Simulation summary

crystal	space group	lab value	theory	remark	effective mass of electrons [m0]
ordered Mg0.25Cd0.25Zn0.5Se	Cm	-	r²SCAN	-	0.14
beta-tridymite SiO2	-	SiO2 (amorphous): electron mass 0.5 m_e (film, tunnelling effective mass, thermally grown thin oxide, Fowler-Nordheim tunnelling)	MS2	-	0.60
Zn2SeTe	I-42d	-	r²SCAN	-	0.12
MgHg2Te3 (magnesium mercury telluride)	Cc	-	HSE06	-	0.08
Sn2TeSe6	C2/m	-	r2SCAN+D3(BJ)	-	0.34
HgRbF2Br	P21/m	-	PBEsol	-	0.62
HfP2O6Cl2	P-3m1	-	r2SCAN+D3(BJ)	doubtful	1.13
GaAl4InP3Sb3	Pm	-	TM	doubtful: the cell isn't fully relaxed	0.41